Calculated properties

In3Se2 [R-3m, #166] by r2SCAN+rVV10, harmonic → min ω_opt(Γ) (r2SCAN, < 0 if imaginary) 57 cm^-1, maximum Γ-point phonon frequency ω_max (r²SCAN, no non-analytic term correction) 148 cm^-1, ω_min at cell-doubling q-points (r2SCAN, negative if imaginary) 31 cm^-1, r2SCAN imaginary soft-mode frequency (most negative value, 0 if none) 0 cm^-1, highest phonon frequency calculated with r2SCAN 150 cm^-1, phonon DOS centroid (r2SCAN) 92 cm^-1